First-principles data

Within BLYP, CaPbF6 (Fm-3m) (at 2 GPa) is found to have a mean atomic volume of 20.5 A^3/atom.